Task: estimate the r2SCAN+rVV10 result for a 4-atom Al cluster on bare rutile TiO2(110) (lowest flat-lying form) (remark: an atom lies within the surface; the lowest form lies wholly beneath the top layer; depends on the slab's thickness).
Answer: minimum intra-cluster Al-Al bond length 2.91 angstrom, distance to the nearest surface O atom 1.80 angstrom, overall charge state of the cluster from Bader charge analysis 10.33 e, cluster net spin magnetic moment from Hirshfeld analysis 0.0 μB and binding energy of the cluster to the surface, relative to the free cluster in the same frozen geometry (positive if bound) 12.92 eV